Simulation summary

vitreous LaAlO3, reaction Al-O + CH3OH → Al-OCH3 + H-O of one molecule with one Al-O bond, at the bond with the lowest transition state found
functional: PBE0-D3(BJ) on r2SCAN+rVV10 geometries
remark: barely checked against measurements; a learned potential made the glass; probably about 0.2 eV too low, to judge by coupled cluster on molecules; the search is unsure in glasses with a metal; the molecule may have easier ways to react; the attacked bond doesn't fully break
E_act with respect to the molecule's most favorable state next to the bond: 0.41 eV